ordered ReS1.5Se0.5, two-dimensional (2D) nanosheet by DFT (PBEsol) → mean distance to the nearest neighbour 2.402 Å, height between the outermost atoms 3.410 Å, lattice constant a 3.028 Å, lattice constant b 5.708 Å, mean distance from the Re site to its 6 nearest neighbours 2.433 Å
Br1 N1 Zn2, two-dimensional (2D) nanosheet, ε_biax = -2% in plane by DFT (PBE) → mean distance to the nearest neighbour 2.094 Å, height between the outermost atoms 3.720 Å, shortest distance from Zn to its first shell of neighbours 1.904 Å, longest distance from Zn to its first shell of neighbours 2.013 Å
MoPt2Si3 (Pmc21), +2% biaxial strain in the (001) plane, other dimensions held by DFT (PBEsol) → mean distance to the nearest neighbour 2.455 Å, shortest distance from Mo to its first shell of neighbours 2.558 Å, longest distance from Mo to its first shell of neighbours 2.967 Å
Nb3Rh (Pm-3n), +3% uniaxial strain along [110], other dimensions held by DFT (PBE) → mean distance to the nearest neighbour 2.676 Å, shortest distance from Nb to its first shell of neighbours 2.580 Å, longest distance from Nb to its first shell of neighbours 3.228 Å
monoclinic C1 Cr1 N1 Ti1 (#8), under biaxial strain of +3% in the (001) plane, other dimensions fixed by DFT (PBEsol) → mean distance to the nearest neighbour 2.096 Å, shortest distance from Cr to its first shell of neighbours 2.068 Å, longest distance from Cr to its first shell of neighbours 2.147 Å
TaVO5 (Pmm2), +4.5% shear strain between [010] and [001] by DFT (r2SCAN) → mean distance to the nearest neighbour 1.798 Å, shortest distance from O to its first shell of neighbours 1.599 Å, longest distance from O to its first shell of neighbours 2.053 Å
rhombohedral As1 Ga7 P6 (#160), sheared by +4.5% between the [0001] and [1-100] axes by DFT (PBE) → mean distance to the nearest neighbour 2.380 Å, shortest distance from P to its first shell of neighbours 2.377 Å, longest distance from P to its first shell of neighbours 2.402 Å
trigonal Al4 S1 Se2 Te1 (#156), under biaxial strain of +1.5% in the (0001) plane, other dimensions fixed by PBE+D3(BJ) → mean distance to the nearest neighbour 2.487 Å, shortest distance from Te to its first shell of neighbours 2.618 Å, longest distance from Te to its first shell of neighbours 2.618 Å